Simulation summary

1. the Σ9 (221)[1-10] symmetric tilt grain boundary in fcc Au: r²SCAN shortest Au-Au contact 2.75 Å